Simulation summary

Zr3V3SiAs2 [P-62m] / AM05 (remark: doubtful: it includes the strain energy of another functional's geometry) / E$_f$: -0.83 eV per atom
V$_2$GaC [R3m, #160] / LDA / density of states N(E) averaged over approximately E$_F$ ± 0.2 eV: 0.536 states/eV per atom / ⟨v$_F$⟩: 3.185 10⁵ m/s
HfPtNiSi$_2$ [I$\bar{4}$m2, #119] / GAM / frequency of the lowest Γ-point optical mode (negative values denote imaginary frequencies): 125.2 cm⁻¹
B2 IrAl, +2.25% (110) biaxial strain / HSE06 (remark: without LO-TO splitting) / highest phonon wavenumber at q = 0 (without LO–TO splitting): 302 cm⁻¹